First-principles data

With r²SCAN+rVV10, we obtain for the reaction Ge-O + H2 → Ge-H + H-O of one molecule with one Ge-O bond in amorphous GeO2 (at one 1.77 Å bond picked for a low transition state, with the attacked Ge bonded to 4 O, and the leaving O to 2 Ge at an angle of 116° to the bond, with the molecule beside it, before it reacts) (remark: a learned potential made the glass) an interatomic distance from the attacked Ge center to the leaving-group O of 1.77 Å, a distance between the attacked Ge and the attacking H of the molecule of 3.28 Å, a H···H distance (attacking atom of the molecule to transferred atom) of 0.75 Å and a distance between the leaving O and the transferred H of 3.05 Å.